Calculated properties

With r²SCAN+U+rVV10, we obtain for KYCuBr6 (space group C2) a Bader partial charge averaged over K sites of 0.86 e, a Bader partial charge averaged over Y sites of 2.09 e, a Bader partial charge averaged over Cu sites of 0.85 e and a Bader partial charge averaged over Br sites of -0.63 e.

With r²SCAN+rVV10, we obtain for Hf(HPO3)2 (space group P-3m1) a Bader partial charge averaged over Hf sites of 2.87 e, a Bader partial charge averaged over H sites of -0.57 e, a Bader partial charge averaged over P sites of 3.70 e and a Bader partial charge averaged over O sites of -1.52 e.

Calculations on SrMgTe2 (space group R-3m) with r²SCAN+rVV10 yield a Bader partial charge averaged over Sr sites of 1.46 e, a Bader partial charge averaged over Mg sites of 1.65 e and a Bader partial charge averaged over Te sites of -1.56 e.

With DFT (r2SCAN), we obtain for CaZrPt (space group P4/nmm) a Bader partial charge averaged over Ca sites of 1.35 e, a Bader partial charge averaged over Zr sites of 1.43 e and a Bader partial charge averaged over Pt sites of -2.78 e.

With DFT (r2SCAN), we obtain for Na3In3SnO8 (space group R-3m) a Bader partial charge averaged over Na sites of 0.88 e, a Bader partial charge averaged over In sites of 1.90 e, a Bader partial charge averaged over Sn sites of 2.46 e and a Bader partial charge averaged over O sites of -1.35 e.

With DFT (r2SCAN), we obtain for EuPdTl2 (space group Cmcm) a Bader partial charge averaged over Eu sites of 1.31 e, a Bader partial charge averaged over Pd sites of -0.74 e and a Bader partial charge averaged over Tl sites of -0.28 e.

With DFT (r2SCAN), we obtain for Rh5Ir4Zn (space group P4/mmm) a Bader partial charge averaged over Rh sites of 0.00 e, a Bader partial charge averaged over Ir sites of -0.10 e and a Bader partial charge averaged over Zn sites of 0.38 e.

With r²SCAN+rVV10, we obtain for CsTlHfBr6 (space group P-31c) a Bader partial charge averaged over Cs sites of 0.87 e, a Bader partial charge averaged over Tl sites of 0.73 e, a Bader partial charge averaged over Hf sites of 2.34 e and a Bader partial charge averaged over Br sites of -0.65 e.